formula	symmetry	system	method	result
orthorhombic C4Hf5P	Immm, No. 71	-	MACE-MPA-0 (machine-learned potential)	lowest zone-centre optic mode frequency (negative when imaginary) 58.06 cm^-1
tetragonal Co4GaMn3	P4/mmm, No. 123	-	MACE-MPA-0 (machine-learned potential)	lowest zone-centre optic mode frequency (negative when imaginary) 134.5 cm^-1
monoclinic ordered In0.8Al0.2Sb	Cm, No. 8	-	PET-OMat-S (machine-learned potential)	lowest zone-centre optic mode frequency (negative when imaginary) 33.35 cm^-1
orthorhombic uranium trioxide (UO3)	P2_12_12_1, No. 19	+3.6% shear strain between [100] and [010]	DFT (PBEsol)	lowest zone-centre optic mode frequency (negative when imaginary) 64.28 cm^-1; ε_∞ (isotropic average) 6.814; zero-frequency electronic refractive index (directional average) 2.610